DFT results

According to r2SCAN ΔSCF on r2SCAN+rVV10 geometries, an O atom (in C9H21O3Ti; bonded to C and Ti; accepting an H bond from O; one of 2 alike) of the adsorbed product of the step O-H* + Ti(OiPr)4 → O-Ti(OiPr)3* + iPrOH on am-HfO<sub>2</sub> with a surface OH concentration of 6.7 per nm² (surface coverage 0.84 nm⁻²) (remark: its lab check passed, but had no case like this; one small patch, and a learned potential made the glass; the product may have lower forms) has an O 1s core-level binding energy (CLBE, from the surface's pre-adsorption vacuum level, aligned to one measured peak) of 535.32 eV, a XPS chemical shift of O 1s from the substrate component of 0.98 eV, an initial-state contribution to the O 1s core-level shift relative to the substrate peak of 0.47 eV and a final-state (screening) contribution to the O 1s binding energy shift from the substrate line of 0.51 eV.